## free-standing (100) slab of polar orthorhombic (Pca21) ZrO2 with 6 cation layers, polar axis c, with 1 HF taken up on each face per 26 Å² cell
HSE06 on r²SCAN+rVV10 geometries results
remark: not checked against measurements; the bare film is only metastable; sensitive to the arrangement of H
change in ionization potential relative to the bare film (from the bulk VBM, averaged over both surfaces): 0.24 eV